| compound | symmetry | system | method | remark | result |
|---|---|---|---|---|---|
| YPt2Al | R-3m | (11-20) surface, 8.7 Å film | DFT-r2SCAN | - | density of electronic states g(E) within roughly 0.2 eV on either side of the Fermi level 0.532 states/eV per atom |
| MgPdAuZn(110) slab | F$\bar{4}$3m | 13.3 Å film | DFT-r2SCAN | - | density of electronic states g(E) within roughly 0.2 eV on either side of the Fermi level 0.382 states/eV per atom |
| Y$_3$FeAg | P2$_1$/m | - | DFT-PBEsol | - | density of electronic states g(E) within roughly 0.2 eV on either side of the Fermi level 1.151 states/eV per atom; Voigt–Reuss–Hill shear modulus 16.32 GPa; isotropic Young's modulus in the Voigt–Reuss–Hill (VRH) scheme 44.99 GPa; isotropic Poisson ratio (VRH) 0.379; polycrystalline longitudinal elastic wave velocity v$_l$ 3.722 km s⁻¹; transverse wave speed c$_T$ in a polycrystalline solid 1.645 km s⁻¹ |
| Ti$_5$Mo | P$\bar{1}$ | - | HSEsol | - | density of electronic states g(E) within roughly 0.2 eV on either side of the Fermi level 0.768 states/eV per atom |
| Sc2Co3Ga | P63/mmc | (10-10) surface, 12.9 Å film | DFT-PBEsol | - | density of electronic states g(E) within roughly 0.2 eV on either side of the Fermi level 1.246 states/eV per atom; DOS spin polarization near E$_F$ -22.80 %; max. atomic spin moment m$_s$ 0.808 Bohr magnetons |
| TiCoAl2 | R-3m | (11-20) surface, 8.3 Å film | DFT-PBEsol | - | density of electronic states g(E) within roughly 0.2 eV on either side of the Fermi level 1.022 states/eV per atom; DOS spin polarization near E$_F$ -14.85 %; max. atomic spin moment m$_s$ 1.042 Bohr magnetons |
| U2Rh2In | P4/mbm | (100) surface, 3.8 Å film | DFT-PBEsol | - | density of electronic states g(E) within roughly 0.2 eV on either side of the Fermi level 2.503 states/eV per atom; DOS spin polarization near E$_F$ 63.47 %; max. atomic spin moment m$_s$ 1.719 Bohr magnetons |
| SrY$_4$Rh$_5$ | P4/mmm | - | DFT-r2SCAN | doubtful | density of electronic states g(E) within roughly 0.2 eV on either side of the Fermi level 0.472 states/eV per atom |